Calculations on RuCoAl in Cmcm with r²SCAN+rVV10 yield a net magnetic moment μ of 0.90 Bohr magnetons per atom.

Calculations on FeB₂ in #191 (in the MoB₂ lattice) with OFR2 yield a net magnetic moment μ of 1.05 Bohr magnetons per atom.

With HSE06, we obtain for MnNi₅ in #65 (under +3.38% shear between [100] and [010]) a net magnetic moment μ of 1.33 Bohr magnetons per atom.

With LDA (VWN), we obtain for Ag₃CoAl₄ in #123 a net magnetic moment μ of 0.04 Bohr magnetons per atom.